| formula | space group | functional | ε′(633 nm) | imaginary part of the dielectric function at 633 nm |
|---|---|---|---|---|
| orthorhombic Hf3Zr2In | #65 | r²SCAN | -4.1 | 19 |
| orthorhombic Pd2Au5Ga | #55 | r²SCAN | -8.0 | 13 |
| orthorhombic Mg3RhPd | #63 | r²SCAN | -7.9 | 15 |
| tetragonal Y2RuGaC | #123 | r²SCAN | 0.47 | 22 |
| Ti2RhIr | Cmcm | r²SCAN | 7.6 | 24 |
| cubic Pd13Te3 | #227 | r²SCAN | -6.0 | 16 |
| orthorhombic Sr2PtAgAl4 | #38 | r²SCAN | -3.3 | 9.9 |
| hexagonal NbVP | #189 | r²SCAN | 0.90 | 35 |